Compound & System & Functional & Remark & Core-level Ni 2p3/2 binding-energy shift (relative to Ni bonded to 4 C in gaseous Ni(CO)4, after adding the adsorbate-free surface's work function) [eV] \\
\hline
clean NiSi(010) surface (indexed in Pnma with b as the shortest axis) & Ni atom (bonded to 8 C) of intact adsorbed NiCp2, areal coverage of 0.89 per square nanometer & RPBE ΔSCF on r2SCAN+rVV10 geometries & not checked against measurements; the thin slab distorts; the surface is metastable, as it has a lower form; partly dissociated, with a bond stretched by over 18%; a charge-transfer final state, so the main line may lie higher; less sure for a transition metal in a compound & -3.88 \\